First-principles data

With DFT-r2SCAN, we obtain for LaCrO4 (lanthanum chromate(V)) [I41/amd, No. 141] a ρ of 4.71 g/cc, a decomposition energy ΔE_d (compound minus competing phases) of -7 meV atom⁻¹ and a crystal binding energy relative to isolated atoms of 5.96 eV atom⁻¹.
With r2SCANh, we obtain for Li4Cu2Se3 [Imm2] a calculated bandgap energy of 2.3 eV.
With DFT-HSE06, we obtain for LiLaTiO4 [Ama2, No. 40] a calculated minimum direct energy gap of 6.03 eV.
Calculations on NaLi2As [P63/mmc, No. 194] with DFT-r2SCAN yield a magnetization M of 0.0 Bohr magnetons per atom.